{"formula": "Al2InGaP2As2", "sg": "R3m", "case": "1 + 1 superlattice", "xc": "LDA", "hole effective mass (harmonic mean over directions) [m₀]": 0.192}
{"formula": "LaScO3 (lanthanum scandate)", "sg": "P63/mmc", "xc": "PBE", "crystal density [g/cm³]": 5.036, "mean nearest-neighbour (NN) spacing [Å]": 2.143, "lattice constant a [Å]": 3.773, "cell parameter along the c axis [Å]": 12.41, "average distance between La and its 6 nearest neighbours [Å]": 2.424, "experimental value": "LaScO3 (perovskite, Pnma): density = 5.786 g/cm³ (from unit-cell volume)"}
{"formula": "ordered In0.5Al0.5P", "sg": "P-4m2", "xc": "PBEsol", "crystal density [g/cm³]": 3.725, "mean nearest-neighbour (NN) spacing [Å]": 2.419, "lattice constant a [Å]": 4.005, "cell parameter along the c axis [Å]": 5.662, "average distance between Al and its 4 nearest neighbours [Å]": 2.383}
{"formula": "VW", "sg": "P4/mmm", "case": "3 + 3 superlattice", "xc": "PBE", "average DOS within approximately ±0.4 eV of the Fermi level [states/eV per atom]": 0.855, "orientationally averaged unscreened plasma frequency [eV]": 6.434, "ab-plane unscreened plasma frequency [eV]": 6.671, "bare c-axis plasma frequency ωp,c [eV]": 5.931, "product of resistivity and electron mean free path, averaged over directions [10⁻¹⁶ Ω m²]": 6.955, "ρλ perpendicular to the c-axis [10⁻¹⁶ Ω m²]": 6.320}
{"formula": "BaPbHfSnO6", "sg": "P4mm", "case": "1 + 1 superlattice", "xc": "PBEsol", "atomic volume [Å³ per atom]": 13.9}
{"formula": "Fe2MnCoB4", "sg": "Pm", "case": "2 + 2 superlattice", "xc": "PBE", "average DOS within approximately ±0.4 eV of the Fermi level [states/eV per atom]": 0.606, "spin polarization near the Fermi level [%]": -42.18, "highest spin moment of any atom [μB]": 1.821}
{"formula": "LaTaO4", "sg": "C2/c", "xc": "PBE", "remark": "doubtful", "electron band mass [m₀]": 1.32}
{"formula": "CoRhNi2Cu2", "sg": "Pmm2", "case": "1 + 1 superlattice", "xc": "PBEsol", "average distance between Rh and its 12 nearest neighbours [Å]": 2.558}
{"formula": "PdCd2Zn", "sg": "Pmm2", "xc": "r²SCAN", "atomic volume [Å³ per atom]": 17.3}
{"formula": "Y2In", "sg": "P63/mmc", "xc": "AM05", "remark": "doubtful: it includes the strain energy of another functional's geometry", "E_form [eV atom⁻¹]": -0.41}
{"formula": "Fe4MnPtPd2", "sg": "Pmmm", "case": "2 + 2 superlattice", "xc": "PBEsol", "crystal density [g/cm³]": 11.15, "mean nearest-neighbour (NN) spacing [Å]": 2.562, "lattice constant a [Å]": 2.656, "lattice parameter b [Å]": 3.619, "cell parameter along the c axis [Å]": 21.25, "average distance between Pt and its 12 nearest neighbours [Å]": 2.647}
{"formula": "InGaO2", "case": "sheet", "xc": "r2SCAN+D3(BJ)", "remark": "doubtful", "VBM depth below vacuum [eV]": 7.67}
{"formula": "IrNiCu2", "sg": "P3m1", "xc": "r²SCAN", "remark": "doubtful: it includes the strain energy of another functional's geometry", "E_form [eV atom⁻¹]": 0.08}
{"formula": "InGaS2", "case": "sheet", "xc": "r2SCAN+D4", "remark": "doubtful: it includes the strain energy of another functional's geometry", "E_form [eV atom⁻¹]": -0.70}
{"formula": "NiBr2 (nickel bromide)", "case": "2D sheet, two layers, parallel, Br over a deeper Br", "xc": "PBE+D3(BJ)", "highest spin moment of any atom [μB]": 1.369, "bilayer E_bind per unit area [J/m2]": 0.243}
{"formula": "TiMoSe2S2", "sg": "P-6m2", "case": "2 + 2 superlattice", "xc": "GFN1-xTB (tight binding)", "remark": "doubtful: it relaxed to a cell whose proportions differ from the given one's by over 8%", "atomic volume [Å³ per atom]": 18.5}
{"formula": "Mg3Zn3SSe5", "sg": "Cm", "case": "2 + 2 superlattice", "xc": "PBE", "electron band mass [m₀]": 0.14}
{"formula": "PtSe2 (platinum diselenide)", "case": "2D sheet", "xc": "r2SCAN+rVV10", "VBM depth below vacuum [eV]": 5.97}
{"formula": "Sc2In2AlGaN6", "sg": "Pmm2", "case": "2 + 2 superlattice", "xc": "PET-MAD-S 1.6+D3(BJ) (machine-learned potential)", "E_form [eV atom⁻¹]": -0.99}
{"formula": "ordered In0.5Al0.5Sb0.25As0.25P0.5", "sg": "Pmm2", "case": "1 + 1 superlattice", "xc": "LDA", "G_Hill [GPa]": 34.60, "E_Hill [GPa]": 88.71}
{"formula": "SnPbSSe", "sg": "Pmn21", "case": "4 + 4 superlattice", "xc": "rVV10", "crystal density [g/cm³]": 6.405, "mean nearest-neighbour (NN) spacing [Å]": 2.860, "lattice constant a [Å]": 4.265, "lattice parameter b [Å]": 24.13, "cell parameter along the c axis [Å]": 4.401, "average distance between Sn and its 3 nearest neighbours [Å]": 2.809}
{"formula": "PtS2 (platinum disulfide)", "case": "2D sheet", "xc": "PBE+D3(BJ)", "computed bandgap energy [eV]": 1.82}
{"formula": "ordered ZrMo0.5W0.5Ge2Si2", "sg": "Pmc21", "case": "2 + 2 superlattice", "xc": "PBE", "average DOS within approximately ±0.4 eV of the Fermi level [states/eV per atom]": 0.380}
{"formula": "WS2 (tungsten disulfide)", "case": "2D sheet, two layers, parallel, S over S", "xc": "LAK", "VBM depth below vacuum [eV]": 5.66}
{"formula": "Mg3Sb2P4", "sg": "P-43m", "xc": "r²SCAN", "average DOS within approximately ±0.4 eV of the Fermi level [states/eV per atom]": 0.234}
{"formula": "CaAl2Si2-type BaCd2As2", "xc": "PBE", "E_form [eV atom⁻¹]": -0.65}
{"formula": "TiRu2Al", "sg": "P4/mmm", "xc": "PBE", "E_form [eV atom⁻¹]": -0.73}
{"formula": "Ga4N2AsP", "sg": "P21", "case": "2 + 2 superlattice", "xc": "PBEsol", "atomic volume [Å³ per atom]": 15.7}
{"formula": "Ti2MoWSe2S2", "sg": "P3m1", "case": "2 + 2 superlattice", "xc": "PBEsol", "crystal density [g/cm³]": 8.200, "mean nearest-neighbour (NN) spacing [Å]": 2.456, "lattice constant a [Å]": 3.250, "cell parameter along the c axis [Å]": 26.45, "average distance between Mo and its 6 nearest neighbours [Å]": 2.517, "average distance between W and its 6 nearest neighbours [Å]": 2.521}
{"formula": "HfSTe", "case": "2D sheet, two layers, turned 180°, S over Hf", "xc": "PBE+D3(BJ)", "lattice constant a [Å]": 3.669, "mean nearest-neighbour (NN) spacing [Å]": 2.665, "vertical height h between the lowest and highest atoms [Å]": 9.909, "distance between the centres of the two layers [Å]": 6.504}
{"formula": "Bi2SeTe2", "case": "2D sheet, two layers, parallel, Te over Bi", "xc": "r²SCAN", "E_vac − E_CBM [eV]": 4.42}
{"formula": "Fe2Co3Pt3", "sg": "P-4m2", "xc": "r²SCAN", "remark": "doubtful: it includes the strain energy of another functional's geometry", "E_form [eV atom⁻¹]": -0.21}